When double perovskite tricalcium tungstate is calculated with r2SCAN, the shear modulus is 70 GPa and the Young's modulus (Y) is 177 GPa. When ordered GeTe0.75Se0.25 (#13) is calculated with r2SCAN+rVV10, the magnetic moment per atom is 0.00 μ_B/atom. We ran r2SCAN on Zn3N2 (Ia-3) and found that its lattice thermal conductivity κ_a at room temperature from r2SCAN BTE calculations is 2.90 W/m-K, its b-axis lattice thermal conductivity at room temperature from the Boltzmann transport equation with r2SCAN is 2.90 W/m-K, its phonon thermal conductivity along the c axis at room temperature from r2SCAN Boltzmann transport calculations is 2.90 W/m-K, its MFP below which phonons contribute 50% of κ_lat at room temperature (r²SCAN, BTE) is 31.8 nm, its r2SCAN-BTE orientationally averaged lattice thermal conductivity at room temperature in the isotopically pure limit is 2.93 W/m-K and its fractional four-phonon contribution to the inverse lifetime of heat-carrying phonons at room temperature from Boltzmann transport theory at the r2SCAN level is 10.7 %. We ran optB86b-vdW on SnZrSe4 (#164) and found that its magnetic moment per atom is 0.00 μ_B/atom. When Cu4CaAs2 (#166) is calculated with r2SCAN+rVV10, the magnetic moment per atom is 0.00 μ_B/atom. When Ba2CoReO6 (Fm-3m) (temperature: 300) is calculated with Boltzmann equation in PET-OMat, on a structure that the potential relaxed and DFT didn't, the average fractional linewidth Γ/ω at room temperature from the phonon BTE with an ML potential is 2.44 %, the coherence fraction κ_C/κ_L at room temperature (MLIP, BTE) is 6.35 %, the 4-phonon scattering normalised by total scattering for heat-transporting modes at room temperature (phonon Boltzmann equation, MLFF) is 10.2 % and the MFP below which phonons contribute 50% of κ_lat at room temperature (ML potential, BTE) is 20.3 nm. When NbHfNa3Si3O12 (#9) is calculated with DD-r2SCANH with spin-orbit coupling, the offset of the lowest direct gap above the band gap computed with DD-r²SCANH is 0.01 eV. We ran r2SCAN+rVV10 on a (110) slab of indium monoselenide (#139) and found that its ionization energy is 4.87 eV.